| Formula | Case | Method | Remark | Result |
|---|---|---|---|---|
| interstitial C solute at the symmetric tilt grain boundary of C11b WSi2 with boundary plane (103) and tilt axis [010] | A = 1.00 nm² per solute | DFT-PBEsol | not checked against measurements | Rice-Wang ΔW_sep per solute, most favorable free-surface site on either side of the fracture (< 0 embrittling) -1.97 eV |
| gas-phase reaction Al(nPr)Cl2 → AlHCl2 + propene | - | transition-state theory on PBE0-D3(BJ) | not checked against measurements; the saddle lies below the separated products | base-10 logarithm of the high-pressure limiting rate constant (in s⁻¹) at 200 °C -2.1; base-10 logarithm of the high-pressure limiting rate constant (in s⁻¹) at 300 °C 0.5; base-10 logarithm of the high-pressure limiting rate constant (in s⁻¹) at 400 °C 2.4 |